Task: estimate the DD-r2SCAN result for the Al_Si–F_i pair in alpha-quartz SiO2 (No. 154) (net spin 0 μB at charge 0 and 1 μB at charge -1) (remark: the same atoms are lower as another defect; a lower electronic state was found; such values missed their lab check).
Answer: relaxation energy (charge 0, from the geometry of charge -1) 4.04 eV and relaxation energy (charge -1, from the geometry of charge 0) 5.48 eV

Task: estimate the DD-r2SCAN result for Al on Si's site next to In on Si's site in diamond cubic Si (Fd-3m) (net spin 0 μB at charge 0 and 1 μB at charge -1) (remark: such values missed their lab check).
Answer: relaxation energy (charge 0, from the geometry of charge -1) 0.16 eV, Huang Rhys factor (charge 0, from the geometry of charge -1) 8.3, effective phonon energy (charge 0, along the 0/-1 configuration coordinate) 20 meV, relaxation energy (charge -1, from the geometry of charge 0) 0.22 eV, Huang Rhys factor (charge -1, from the geometry of charge 0) 8.5 and effective phonon energy (charge -1, along the 0/-1 configuration coordinate) 26 meV

Q: What does r2SCAN give for the Si_Al–V_N pair in AlN (net spin 1 μB at charge -1 and 0 μB at charge -2, in a metastable form at charge -1) (remark: one charge is never the lowest (negative U); such values missed their lab check)?
A: The relaxation energy (charge -1, from the geometry of charge -2) is 1.05 eV, the Huang Rhys factor (charge -1, from the geometry of charge -2) is 22, the effective phonon energy (charge -1, along the -1/-2 configuration coordinate) is 42 meV, the relaxation energy (charge -2, from the geometry of charge -1) is 0.94 eV, the Huang Rhys factor (charge -2, from the geometry of charge -1) is 22 and the effective phonon energy (charge -2, along the -1/-2 configuration coordinate) is 36 meV.

Task: estimate the HISS result for the Pt_Al defect in alpha-Al2O3 (net spin 0 μB at charge +1 and 1 μB at charge 0) (remark: such values missed their lab check).
Answer: relaxation energy (charge +1, from the geometry of charge 0) 1.73 eV, Huang Rhys factor (charge +1, from the geometry of charge 0) 23, effective phonon energy (charge +1, along the +1/0 configuration coordinate) 68 meV, relaxation energy (charge 0, from the geometry of charge +1) 1.80 eV, Huang Rhys factor (charge 0, from the geometry of charge +1) 27 and effective phonon energy (charge 0, along the +1/0 configuration coordinate) 62 meV

Task: estimate the DD-r2SCAN result for Zr on C's site in C (Fd-3m) (net spin 0 μB at charge 0 and 1 μB at charge -1) (remark: such values missed their lab check).
Answer: relaxation energy (charge 0, from the geometry of charge -1) 0.12 eV, Huang Rhys factor (charge 0, from the geometry of charge -1) 4.4, effective phonon energy (charge 0, along the 0/-1 configuration coordinate) 27 meV, relaxation energy (charge -1, from the geometry of charge 0) 0.63 eV, Huang Rhys factor (charge -1, from the geometry of charge 0) 27 and effective phonon energy (charge -1, along the 0/-1 configuration coordinate) 23 meV